We ran dielectric-dependent PBE0 on amorphous Sr0.7Nb0.3O1.45 on GaN (remark: a learned potential made the glass) and found that its theoretical insulator gap is 5.469 eV.